DFT results

[r2SCAN+rVV10] Ni5V3 in Pbam, iron-on-vanadium substitution (Fe(V)) (next to 8 Ni and 4 V), 1/12 substitution (remark: doubtful: the average over energy may be far from the value at the Fermi level itself, and can even change the other way): N(E) within ~0.4 eV of E_F = 0.933 states/eV per atom
[OFR2] AuSb3Se3 in P2_1/m, bismuth-on-antimony substitution (Bi(Sb)) (next to 2 Au and 3 Se), 1/12 substitution: N(E) within ~0.4 eV of E_F = 0.359 states/eV per atom
[DFT (PBEsol)] Mg3TiTa3N8 in R-3m, neutral N vacancy (6-fold site), 30-atom cell: N(E) within ~0.4 eV of E_F = 0.200 states/eV per atom
[r2SCAN meta-GGA] CrFe2Pt9 in P4/mmm: N(E) within ~0.4 eV of E_F = 0.820 states/eV per atom, DOS spin polarization near E_F = 7.38 %, max. atomic spin moment m_s = 3.604 μB
[AM05] RuCoGaGe in F-43m: N(E) within ~0.4 eV of E_F = 0.490 states/eV per atom
[OFR2] NbPt7 in C2/m, neutral Nb-on-Pt antisite (next to 12 Pt), 32-atom cell: N(E) within ~0.4 eV of E_F = 0.715 states/eV per atom
[r2SCAN+rVV10] CrSe4SnZn in Imma, indium-on-tin substitution (In(Sn)), 1/4 substitution: N(E) within ~0.4 eV of E_F = 0.280 states/eV per atom, DOS spin polarization near E_F = 35.80 %, total spin moment per cell = 11.77 μB, max. atomic spin moment m_s = 3.159 μB
[DFT (PBEsol)] Zr4Sb2AsP in P-3m1: N(E) within ~0.4 eV of E_F = 0.307 states/eV per atom
[r2SCAN+SOC] Ca2InGaN2 in P4mm, neutral Ga vacancy, 24-atom cell: N(E) within ~0.4 eV of E_F = 0.304 states/eV per atom
[r2SCAN+SOC] CHf4N4Nb in R3m, neutral missing hafnium atom (v(Hf)) (site 2 of 4), calculated in a cell of 30 atoms: N(E) within ~0.4 eV of E_F = 0.189 states/eV per atom
[rVV10] C3Mo4N5Ti4 in P3m1, tungsten-on-molybdenum substitution (W(Mo)) (site 2 of 4), with 25% tungsten: N(E) within ~0.4 eV of E_F = 0.513 states/eV per atom
[HSE06+D3(BJ)] Hf4NbS10 in C2/m, antimony-on-sulfur substitution (Sb(S)) (site 3 of 5), 1/30 substitution (remark: doubtful: the cells may differ in a second way, such as a distortion that only some of them made, so their differences needn't come from the stated change): N(E) within ~0.4 eV of E_F = 0.058 states/eV per atom
[HSE06 hybrid DFT] Sb3Sc2Y3 in P6_3/mcm, lanthanum-on-yttrium substitution (La(Y)), with 16.7% lanthanum: N(E) within ~0.4 eV of E_F = 0.628 states/eV per atom
[DFT-LDA] Ag2Al2Cu3 in P3m1: N(E) within ~0.4 eV of E_F = 0.247 states/eV per atom
[LDA (VWN)] Co3Ni8 in C2/m: N(E) within ~0.4 eV of E_F = 1.325 states/eV per atom, DOS spin polarization near E_F = -63.92 %, max. atomic spin moment m_s = 1.673 μB
[SG4] Ni9Ti2Zr in C2/m: N(E) within ~0.4 eV of E_F = 0.326 states/eV per atom
[rMS-RPBEl] Nb2MoRu in Fm-3m: N(E) within ~0.4 eV of E_F = 0.475 states/eV per atom
[DFT (PBEsol)] C2HfNZr2 in P3m1: N(E) within ~0.4 eV of E_F = 0.184 states/eV per atom
[r2SCAN meta-GGA] CrPt4PdP in P4/mmm, neutral P interstitial, 28-atom cell (remark: doubtful: this method may have relaxed the cell to another structure than the given one): N(E) within ~0.4 eV of E_F = 0.584 states/eV per atom, DOS spin polarization near E_F = 50.66 %, total spin moment per cell = 14.54 μB, max. atomic spin moment m_s = 3.454 μB
[MVS] Nb3Te in Pm-3n, lithium-on-niobium substitution (Li(Nb)), with 8.33% lithium: N(E) within ~0.4 eV of E_F = 0.549 states/eV per atom
[HSE06 hybrid DFT] AsCrMn in P4/nmm, iron-on-manganese substitution (Fe(Mn)), 1/8 substitution: N(E) within ~0.4 eV of E_F = 0.084 states/eV per atom, DOS spin polarization near E_F = 17.18 %, total spin moment per cell = 1.002 μB, max. atomic spin moment m_s = 4.432 μB
[r2SCAN meta-GGA] Au4Ba3Mg4 in Immm: N(E) within ~0.4 eV of E_F = 0.530 states/eV per atom
[HSE06 hybrid DFT] Sn2Ge5 in P1, neutral Sn vacancy (site 1 of 4), 28-atom cell: N(E) within ~0.4 eV of E_F = 0.195 states/eV per atom
[HSE06 hybrid DFT] Fe4Ni5Pt3 in Pm (remark: doubtful: the cells may be in different spin or electronic states, so their differences needn't come from the stated change): N(E) within ~0.4 eV of E_F = 0.266 states/eV per atom, DOS spin polarization near E_F = -43.70 %, max. atomic spin moment m_s = 3.511 μB